DFT results

When Co₄Ge₂Nb₃Si₂ in Immm is calculated with r²SCAN, the mass density is 8.132 g/cm³, the mean nearest-neighbour distance is 2.398 Å, the lattice parameter a is 3.721 Å, the lattice parameter b is 6.369 Å, the c is 12.34 Å and the Nb-site bond distance averaged over the first neighbor shell is 2.714 Å.